Calculations on Cu2NiAlTe4 (space group I-42m) with PET-OMat-S (machine-learned potential) yield a mean atomic volume of 26 Å^3/atom.
Calculations on a (110)-oriented slab of PtNiAl2 (thickness of about 8 Å, with substitution of the outermost Al by Ti) with PBEsol yield an average nearest-neighbour interatomic distance of 2.532 Å, a vertical distance between the top and bottom atoms of 6.643 Å and a separation between a replacement atom and the closest atom in the rest of the thin film of 2.591 Å.
Calculations on N substituting for C in YRhBC (space group P4/nmm) (1 in 8) with r2SCAN yield a substitution energy of -2.9 eV.
With rVV10, we obtain for SiGe3S8 (space group P1) an enthalpy of formation of -0.5 eV per atom.